According to r²SCAN, harmonic, O6TeW (P2_1/c) (element: Te) has a lowest optical phonon at Γ (negative if imaginary) by r2SCAN of 71 cm⁻¹, a highest phonon at Γ without the LO shift by r2SCAN of 982 cm⁻¹, a lowest phonon among the waves that double the cell (negative if imaginary) by r2SCAN of 56 cm⁻¹, a most imaginary phonon (negative, or 0 if there is none) by r2SCAN of 0 cm⁻¹, a top of the phonon spectrum by r2SCAN of 990 cm⁻¹ and a mean phonon frequency by r2SCAN of 409 cm⁻¹.
At the a calculation of effective masses (r²SCAN on HSE06's structure, without spin-orbit coupling) level, Li4CaP2 (R-3m) shows a mean hole mass in r2SCAN of 0.57 mₑ, a density-of-states mass of the electrons of 1.51 mₑ, an electron mass in the lightest direction of 0.33 mₑ, an electron mass in the heaviest direction of 0.60 mₑ, an electrons' distance to the next band at their edge of 1.20 eV and a density-of-states mass of the holes of 1.22 mₑ.
According to HSE06, AcNaPo2 (I4_1/amd) has a volume of 40 Å³ per atom.
At the r²SCAN level, InOOH-type HO2Sc (remark: without LO-TO splitting) shows a top optical phonon of 3128 cm⁻¹.